Calculated properties

SrCaCuS3 (Cmcm) by r2SCAN meta-GGA -> magnitude of the Ca quadrupole coupling constant 0.543 MHz, max. NQR freq. (Ca) 0.115 MHz, principal EFG component Vzz at the Cu site -6.79 ×10²¹ V/m², EFG asymmetry parameter η at the Cu site 0.50, magnitude of the Cu quadrupole coupling constant 36.1 MHz, max. NQR freq. (Cu) 18.8 MHz
CsNa2CuO2 (Pnnm) by r2SCAN meta-GGA -> magnitude of the Na quadrupole coupling constant 7.61 MHz, max. NQR freq. (Na) 3.85 MHz, principal EFG component Vzz at the Cu site -10.9 ×10²¹ V/m², EFG asymmetry parameter η at the Cu site 0.10, magnitude of the Cu quadrupole coupling constant 57.8 MHz, max. NQR freq. (Cu) 28.9 MHz
hexagonal ScNi₃CuB (P6/mmm) by r2SCAN meta-GGA -> magnitude of the Cu quadrupole coupling constant 23.1 MHz, max. NQR freq. (Cu) 11.6 MHz, principal EFG component Vzz at the B site -0.59 ×10²¹ V/m², EFG asymmetry parameter η at the B site 0.00, magnitude of the B quadrupole coupling constant 0.583 MHz, max. NQR freq. (B) 0.292 MHz
orthorhombic K₃Cu₂MgF₉ (Pmmm) by r2SCAN+U -> magnitude of the Mg quadrupole coupling constant 4.44 MHz, max. NQR freq. (Mg) 1.28 MHz
trigonal Rb₃KZn₂F₉ (P3̄m1) by r2SCAN meta-GGA -> magnitude of the Zn quadrupole coupling constant 3.28 MHz, max. NQR freq. (Zn) 0.985 MHz
orthorhombic Sc₂MnCo₂ (Immm) by r2SCAN meta-GGA -> magnitude of the Mn quadrupole coupling constant 62.0 MHz, max. NQR freq. (Mn) 18.6 MHz, principal EFG component Vzz at the Co site 1.06 ×10²¹ V/m², EFG asymmetry parameter η at the Co site 0.92, magnitude of the Co quadrupole coupling constant 10.8 MHz, max. NQR freq. (Co) 2.09 MHz
monoclinic CsNaZnI₄ (P2₁/m) by r2SCAN+rVV10 -> magnitude of the Na quadrupole coupling constant 1.52 MHz, max. NQR freq. (Na) 0.768 MHz, principal EFG component Vzz at the Zn site -0.86 ×10²¹ V/m², EFG asymmetry parameter η at the Zn site 0.20, magnitude of the Zn quadrupole coupling constant 2.55 MHz, max. NQR freq. (Zn) 0.758 MHz
tetragonal LaMnC (P4/nmm) by r2SCAN+rVV10 -> magnitude of the Mn quadrupole coupling constant 27.7 MHz, max. NQR freq. (Mn) 8.30 MHz, principal EFG component Vzz at the C site 0.33 ×10²¹ V/m², EFG asymmetry parameter η at the C site 0.00
monoclinic Na₂LiCuF₆ (P2₁/c) by r2SCAN meta-GGA -> magnitude of the Li quadrupole coupling constant 0.019 MHz, max. NQR freq. (Li) 0.010 MHz, principal EFG component Vzz at the Cu site -0.182 ×10²¹ V/m², EFG asymmetry parameter η at the Cu site 0.47, magnitude of the Cu quadrupole coupling constant 0.970 MHz, max. NQR freq. (Cu) 0.503 MHz
tetragonal TiVGa₂ (P4/mmm) by r2SCAN meta-GGA -> magnitude of the V quadrupole coupling constant 0.598 MHz, max. NQR freq. (V) 0.128 MHz, principal EFG component Vzz at the Ga site -7.83 ×10²¹ V/m², EFG asymmetry parameter η at the Ga site 0.00, magnitude of the Ga quadrupole coupling constant 32.4 MHz, max. NQR freq. (Ga) 16.2 MHz
orthorhombic V₂NiPt₆ (Fmmm) by r2SCAN meta-GGA -> magnitude of the Ni quadrupole coupling constant 4.55 MHz, max. NQR freq. (Ni) 2.37 MHz
rhombohedral Sr₂Al₃Si (R3̄m) by r2SCAN meta-GGA -> magnitude of the Al quadrupole coupling constant 6.43 MHz, max. NQR freq. (Al) 1.82 MHz, principal EFG component Vzz at the Si site 3.30 ×10²¹ V/m², EFG asymmetry parameter η at the Si site 0.00
C15H10BrClO (P-1) by r2SCAN+rVV10 -> magnitude of the Br quadrupole coupling constant 550 MHz, max. NQR freq. (Br) 276 MHz, principal EFG component Vzz at the Cl site 34.5 ×10²¹ V/m², EFG asymmetry parameter η at the Cl site 0.16, magnitude of the Cl quadrupole coupling constant 68.1 MHz, max. NQR freq. (Cl) 34.2 MHz
hexagonal Ni₃N by r2SCAN meta-GGA -> magnitude of the N quadrupole coupling constant 0.218 MHz, max. NQR freq. (N) 0.164 MHz
tetragonal Pt₅GeSb (P4/mmm) by r2SCAN meta-GGA -> magnitude of the Sb quadrupole coupling constant 45.4 MHz, max. NQR freq. (Sb) 13.6 MHz
trigonal Sr₃ZnRu₂O₉ (P3̄m1) by r2SCAN meta-GGA -> magnitude of the Ru quadrupole coupling constant 4.93 MHz, max. NQR freq. (Ru) 1.48 MHz
orthorhombic CdCo(AsO₄)(OH) (Pnma) by r2SCAN+U -> magnitude of the As quadrupole coupling constant 30.4 MHz, max. NQR freq. (As) 15.8 MHz
monoclinic Mn₂GeCl₆ (C2/m) by r2SCAN+U+rVV10 -> magnitude of the Ge quadrupole coupling constant 10.4 MHz, max. NQR freq. (Ge) 1.71 MHz
tetragonal BaSr₈Ca₄ (I4/m) by r2SCAN meta-GGA -> magnitude of the Ca quadrupole coupling constant 0.381 MHz, max. NQR freq. (Ca) 0.082 MHz
monoclinic LaRuO₄F (C2/m) by r2SCAN meta-GGA -> magnitude of the Ru quadrupole coupling constant 13.0 MHz, max. NQR freq. (Ru) 3.50 MHz, principal EFG component Vzz at the F site 2.02 ×10²¹ V/m², EFG asymmetry parameter η at the F site 0.65
RbTiSbO4 (P21/m) by r2SCAN meta-GGA -> magnitude of the Ti quadrupole coupling constant 7.03 MHz, max. NQR freq. (Ti) 1.48 MHz, principal EFG component Vzz at the Sb site -33.4 ×10²¹ V/m², EFG asymmetry parameter η at the Sb site 0.15, magnitude of the Sb quadrupole coupling constant 439 MHz, max. NQR freq. (Sb) 131 MHz
tetragonal Y₄Ga₂O (I4/mmm) by r2SCAN meta-GGA -> magnitude of the O quadrupole coupling constant 2.89 MHz, max. NQR freq. (O) 0.866 MHz
orthorhombic MgCu₆In (Amm2) by r2SCAN meta-GGA -> magnitude of the In quadrupole coupling constant 22.3 MHz, max. NQR freq. (In) 3.59 MHz
triclinic C₁₀H₈Cl₂N₂OSV (P1̄) by r2SCAN+rVV10 -> magnitude of the O quadrupole coupling constant 1.55 MHz, max. NQR freq. (O) 0.454 MHz, principal EFG component Vzz at the S site -25.9 ×10²¹ V/m², EFG asymmetry parameter η at the S site 0.66, magnitude of the S quadrupole coupling constant 43.4 MHz, max. NQR freq. (S) 23.2 MHz
dissakisite-(La) (CaLaMgAl₂Si₃O₁₂(OH)) by r2SCAN meta-GGA -> magnitude of the La quadrupole coupling constant 87.7 MHz, max. NQR freq. (La) 18.7 MHz, principal EFG component Vzz at the Mg site -2.80 ×10²¹ V/m², EFG asymmetry parameter η at the Mg site 0.18, magnitude of the Mg quadrupole coupling constant 13.5 MHz, max. NQR freq. (Mg) 4.02 MHz
tetragonal Ba₂LaPd₄Sn₃ (P4̄m2) by r2SCAN meta-GGA -> magnitude of the La quadrupole coupling constant 119 MHz, max. NQR freq. (La) 25.4 MHz
monoclinic BiBeF₅ (C2/c) by r2SCAN meta-GGA -> magnitude of the Be quadrupole coupling constant 0.081 MHz, max. NQR freq. (Be) 0.041 MHz
tetragonal Ca₂Ir₄ZnP₃ (P4̄m2) by r2SCAN meta-GGA -> magnitude of the Zn quadrupole coupling constant 0.371 MHz, max. NQR freq. (Zn) 0.111 MHz
tetragonal V₅MnRu₂ (I4/mmm) by r2SCAN meta-GGA -> magnitude of the Ru quadrupole coupling constant 14.1 MHz, max. NQR freq. (Ru) 4.23 MHz
Sr2Rh4GaAs3 (P-4m2) by r2SCAN meta-GGA -> magnitude of the Ga quadrupole coupling constant 15.4 MHz, max. NQR freq. (Ga) 7.68 MHz
Rb2HgTcCl6 (C2/m) by r2SCAN+rVV10 -> magnitude of the Tc quadrupole coupling constant 1.43 MHz, max. NQR freq. (Tc) 0.221 MHz
tetragonal Sr₂Pt₄InGe₃ (P4̄m2) by r2SCAN meta-GGA -> magnitude of the In quadrupole coupling constant 109 MHz, max. NQR freq. (In) 18.2 MHz